{"compound": "Al1 Au1", "space_group": "No. 11", "system": "cell with β = 92°", "method": "r2SCAN + defect scattering theory", "remark": "not checked against measurements; this defect holds the excess only below a site fraction of about 4e-04 at 400 °C", "dilute-limit residual resistivity per atomic percent excess Au, compensated by an Al vacancy on the 2e Al site with nearest-neighbor Au at 2.59 Å [uOhm cm]": 24.4}
{"compound": "AuAl2", "space_group": "Fm-3m", "method": "r2SCAN + defect scattering theory", "remark": "not checked against measurements; spin-orbit coupling would change it", "off-stoichiometry residual resistivity coefficient per at.% Au excess, for Au atoms occupying Al sites at low defect concentration [uOhm cm]": 5.17, "off-stoichiometry residual resistivity coefficient per at.% Al excess, for Al atoms occupying Au sites at low defect concentration [uOhm cm]": 2.38}